Formula & Space group & Case & Functional & Remark & Result \\
\hline
WAlN2 & Cm & - & r²SCAN+rVV10 & - & density of states within about 0.4 eV of the Fermi energy 0.185 states/eV per atom \\
pyrite-type NiS2 & Pa-3 & P substituting for S, 1 in 16 & DFT-LDA & - & density of states within about 0.4 eV of the Fermi energy 0.682 states/eV per atom \\
NbHfTe4 & P-6m2 & - & rev-vdW-DF2 & - & density of states within about 0.4 eV of the Fermi energy 0.647 states/eV per atom \\
Al$_6$WTi & P4/mmm, no. 123 & neutral vacant Ti site ($\mathrm{Va_{Ti}}$), periodic cell with 32 atoms & GGA-PBE & - & density of states within about 0.4 eV of the Fermi energy 0.404 states/eV per atom \\
CoIr & R$\bar{3}$m, no. 166 & neutral vacant Ir site ($\mathrm{Va_{Ir}}$), -1.5% equibiaxial strain in (0001) ∥ cubic {111}, supercell size: 32 atoms & GGA-PBE & not the ground state & density of states within about 0.4 eV of the Fermi energy 1.430 states/eV per atom; near-E$_F$ spin polarization -18.84 %; net spin magnetization integrated over the cell 27.5 Bohr magnetons; maximum spin magnetic moment on a single atom 1.651 Bohr magnetons \\
Nb$_2$CS$_2$ & - & two-dimensional crystal & GGA-PBE & doubtful & density of states within about 0.4 eV of the Fermi energy 0.269 states/eV per atom \\
YB6 & Pm-3m & neutral B interstitial, 28-atom cell & r²SCAN & - & density of states within about 0.4 eV of the Fermi energy 0.091 states/eV per atom \\
TiZrC$_2$ & R$\bar{3}$m, no. 166 & - & r²SCAN & - & density of states within about 0.4 eV of the Fermi energy 0.144 states/eV per atom \\